First-principles data

According to r2SCAN on r2SCAN+rVV10 geometries, an O atom (in C2H6InO3; bonded to O and In; accepting an H bond from O) of the adsorbed product of the step O-InMe2* + O3 → O-InMe(OOOMe)* (earlier: InMe3 binds at O-H and loses Me as CH4) on SiO2(101) (α-cristobalite, single SiOH: 4.9 nm⁻²) (at a coverage of 0.61/nm²) (remark: the product may have lower forms) has a Bader charge on O in the ground state of -0.59 e, an O Bader charge (core-hole state, incl. hole charge) of -0.31 e and an adsorbate's uptake of Bader electrons in response to core ionisation (overstates the charge transfer) of 0.14.